ordered In0.2Ga0.8P0.8As0.2 in Cm, no. 8, Sn_Ga (site 3 of 4), on 1 of 12 sublattice sites by hybrid DFT (HSE06) → calculated max. energy gap near E_F 1.747 eV, calculated E_gap (HOMO-LUMO) 0.000 eV
K3BAs2(110) slab in C2/c, no. 15, thickness t = 19.0 Å by HISS → EA 1.35 eV
RuAgF6 in P-31c, no. 163, Fe_Ru, on 1 of 6 sublattice sites by optB88-vdW → net spin magnetic moment per cell 18 Bohr magnetons, maximum atom-resolved spin moment 2.539 Bohr magnetons
RuZn3Cd3 in C2/m, no. 12 by r2SCAN+SOC → density of states N(E) averaged over approximately E_F ± 0.4 eV 0.372 states/eV per atom
PtSeS in P3m1, no. 156 by HSE06+D3(BJ) (remark: doubtful: it includes the strain energy of another functional's geometry) → ΔH_mix relative to PtSe2 (P-3m1) and PtS2 (P-3m1) 12.37 meV atom⁻¹
Ca2TaIr4Si3 in P-4m2, neutral Si vacancy (4-fold site), 30-atom cell, from the pure elements by vdW-DF-cx (remark: doubtful: it includes the strain energy of another functional's geometry) → defect formation enthalpy ΔH_f 3.25 eV
In3Ga2Sb5 in I-4m2, (100) surface, 4.5 Å film by hybrid DFT (HSE06) → E_vac − E_VBM 5.11 eV
CrMo3C2N2 in P3m1, no. 156 by DFT (PBEsol) → enthalpy of formation -0.38 eV/atom
HfSi4Ge2C7 in Cm, no. 8 by DFT (r2SCAN) → D_calc 5.359 g/cm3, mean NN distance 1.913 Å, a-axis length 23.13 Å, lattice parameter b 3.179 Å, cell length c 4.467 Å, conventional unit cell angle β 101.1 deg
FeMn2Co3Pt4 in Amm2 by PET-OMat-S (machine-learned potential) (remark: doubtful: the cell and its end members may not have kept one structure) → ΔH_mix relative to FeCo5Pt4 (Amm2) and FeMn5Pt4 (Amm2) -29.64 meV atom⁻¹
MgHg2Se3 in Imm2 by hybrid DFT (HSE06) → a-axis length 4.333 Å, lattice parameter b 12.93 Å, cell length c 6.076 Å, D_calc 6.460 g/cm3, mean NN distance 2.612 Å, shortest nearest-neighbor distance 2.583 Å
Mo5Cr3N8 in Pmm2, neutral Mo vacancy (site 3 of 4), 32-atom cell by TM → density of states N(E) averaged over approximately E_F ± 0.4 eV 0.505 states/eV per atom
PdNiCu2(11-20) slab in R-3m, no. 166, thickness t = 5.2 Å by SevenNet-l3i5 (machine-learned potential) → surface energy σ 1.68 J/m2
CaBi2O6 in P-31m, no. 162, La_Ca, on 1 of 6 sublattice sites by DFT (r2SCAN) → a-axis length 5.567 Å, cell length c 5.026 Å, mean dopant-site bond length (CN = 6) 2.447 Å, volume change per atom 1.740 %
stannite Cu2CdSiTe4 in I-42m, no. 121, Fe_Cu, on 1 of 8 sublattice sites by N12-SX → calculated max. energy gap near E_F 1.165 eV, calculated E_gap (HOMO-LUMO) 1.165 eV, net spin magnetic moment per cell 3 Bohr magnetons, maximum atom-resolved spin moment 2.612 Bohr magnetons
CsScCdBr6 in P312, no. 149 by PET-MAD-S 1.6 (machine-learned potential) → bulk modulus K 17 GPa